- Cs₂TlVF₆, (110) surface slab, thickness ~13 Å, Br replacing the outermost F atoms: HSE06 largest spin moment on one atom 1.653 μB
- Fe₂Co₃ [I4/mmm], neutral point defect Co(Fe), 25-atom supercell: HISS density of states within about 0.4 eV of the Fermi level 0.206 states/eV per atom, spin polarisation near the Fermi level -14.21 %, net spin moment of the cell 58.35 μB, largest spin moment on one atom 3.323 μB
- TaIrCoAl [P4mm], neutral point defect Co(Ta), supercell size: 32 atoms, reference: pure elements: HSE06 (remark: doubtful: it includes the strain energy of another functional's geometry) defect formation energy 1.43 eV
- Sc2Ga2GeO8 [C2/m], neutral O vacancy (next to 2 Ga and 1 Ge), 26-atom cell, from the pure elements: MACE-MPA-0 (machine-learned potential) defect formation energy 5.20 eV
- GdPtSi, (110) film, about 7 Å thick: r²SCAN net moment 2.44 μB per atom
- GaAl₂PSb₂ [P1], neutral point defect V(Al) (site 4 of 4), supercell size: 24 atoms, reference: pure elements: PET-OMat-S (machine-learned potential) defect formation energy 2.61 eV
- Hg₃ZnSe₂Te₂ [Pm]: r²SCAN calculated gap between filled and empty levels 0.000 eV
- YbNi₂P₂ [I4/mmm]: PBEsol density of states within about 0.2 eV of the Fermi level 0.848 states/eV per atom
- AgMnBr₃(010) surface [C2/m], slab thickness = 12.2 Å: PBEsol surface energy 0.14 J/m²
- La2Pd6P, (0001) film, about 11 Å thick (on the ordered crystal's own axes): WC density of states within about 0.2 eV of the Fermi level 0.413 states/eV per atom
- CsTl₄I₅(010) surface [Immm], slab thickness = 10.6 Å: GAM calculated smallest direct gap 2.614 eV
- Zr₂Co₂Au [P4/mbm]: HSE03 density of states within about 0.2 eV of the Fermi level 0.697 states/eV per atom
- ScCoBN [P4/nmm]: r²SCAN lattice constant a 3.303 Å, lattice constant c 7.272 Å
- Mg₃Pd₄Sb [R-3m], neutral point defect V(Mg) (8-fold site), supercell size: 32 atoms, reference: pure elements: r²SCAN-L (remark: doubtful: it includes the strain energy of another functional's geometry) defect formation energy 2.22 eV
- La2MnPt9 [P4/mmm], neutral Pt vacancy (site 3 of 4), 24-atom cell: PBEsol mean outward shift of the defect site's first shell of neighbours 0.005 Å, largest shift of a host atom 0.056 Å
- BaRhIn₂(001) surface [Cmcm], slab thickness = 8.0 Å: rMS-RPBEl work function 3.38 eV
- NiAu₂Zn₃ [P4/mmm]: PET-OMat-S (machine-learned potential) energy of formation -0.22 eV per atom
- Y₅Ru₄Ni(101) surface [P4/mmm], slab thickness = 13.2 Å: r²SCAN+rVV10 surface energy 2.17 J/m²
- MgB₂F₈ [C2/m], 2D sheet, 1 ML: SevenNet-l3i5+D3(BJ) (machine-learned potential) cleavage energy 0.17 J/m²
- Nb₃WC₄(11-20) surface [R-3m], slab thickness = 7.8 Å: WC (remark: doubtful: it includes the strain energy of another functional's geometry) surface energy 3.26 J/m²
- CaIrO₄(010) surface [P2₁/c], slab thickness = 10.3 Å: MACE-MPA-0 (machine-learned potential) surface energy 0.74 J/m²
- Cd₃Hg₄STe₆ [Cm]: PBEsol energy of formation -0.27 eV per atom
- Sc₃Ir₂Cu [Cmmm]: r²SCAN energy of formation -0.87 eV per atom
- AgIn₄ [I4/mmm], neutral point defect Cᵢ, Ag-rich environment, 25 atoms per supercell: LDA (remark: doubtful: it includes the strain energy of another functional's geometry) defect formation energy 3.08 eV
- VH₄O₂Cl₂ [C2/m], point defect S(Cl), 1 out of 10: r²SCAN (remark: not the ground state) lattice constant a 7.274 Å, lattice constant b 8.690 Å, lattice constant c 3.609 Å, mean distance from the doped site to its 2 nearest neighbours 2.230 Å, change in volume per atom -1.139 %
- ScMoO₂(11-20) surface [R-3m], slab thickness = 6.0 Å: r²SCAN+rVV10 surface energy 0.59 J/m²
- 1T-CrTe2 [P-3m1]: r²SCAN density of states within about 0.4 eV of the Fermi level 0.443 states/eV per atom, spin polarisation near the Fermi level 32.21 %, largest spin moment on one atom 3.068 μB
- LiCu₂TaSe₄ [P-42m]: HSE06 energy of formation -0.84 eV per atom
- NbSe₂ [P6₃/mmc]: GFN1-xTB (tight binding) (remark: doubtful: it relaxed to a cell whose proportions differ from the given one's by over 8%) density of states within about 0.4 eV of the Fermi level 1.008 states/eV per atom
- HgZn₂S₂Te(100) surface [Imm2], slab thickness = 8.0 Å: PET-MAD-S 1.6 (machine-learned potential) surface energy 0.28 J/m²
- Be2Si2AsP3 [C2]: HSE06 elastic Debye temperature 638.6 K
- MgAgCl3 [R-3]: PBEsol (remark: doubtful) hole mass (harmonic mean over directions) 1.895 m_e